Calculated properties

At the RPBE on rescaled r2SCAN geometries level, a freestanding [0001]-oriented nanowire, 1.25 nm in diameter, of Pt2Al3 intermetallic in P-3m1, trigonal (40 atoms/cell, cell formula Al24Pt16) (remark: this method missed its lab check on elements' work functions) shows a work function of 4.45 eV.

According to PBEsol on rescaled r2SCAN geometries, a freestanding [100]-oriented nanowire, 2.04 nm in diameter, of Ir in Fm-3m, cubic (periodic cell containing 88 atoms) (remark: this method missed its lab check on elements' work functions) has a work function of 5.24 eV.

At the rev-vdW-DF2//r2SCAN+rVV10 level, F-covered Rh(100) at a coverage of 27.9 F atoms/nm², starting from the clean surface (periodic surface cell, 1.15 nm² in area) (remark: a rebuilt layer, which a real surface needn't reach; its electronic state is in doubt; r2SCAN+rVV10 missed its lab check on level shifts; r2SCAN+rVV10's magnetism here may be an artefact) shows a work function of 6.81 eV and a change in work function from the unmodified surface of 1.43 eV.